Calculated properties

Al on Hf's site next to W on Hf's site in monoclinic HfO2 (space group P21/c) (charge -2, spin 3/2, about C1 symmetry, nucleus: Hf with 7 O at 2.02 to 2.27 Å, 3.36 Å from the atom with the most spin) was studied in HSE06 (remark: hardly checked against measurements for such a metal; the isotropic part lacks core polarization), where its smallest-magnitude principal value of the ¹⁷⁷Hf hyperfine tensor equals 6.82 MHz, its ¹⁷⁷Hf HFC principal value A_ii (second largest in magnitude) equals 7.40 MHz and its largest-magnitude principal value of the ¹⁷⁷Hf hyperfine tensor equals 7.70 MHz.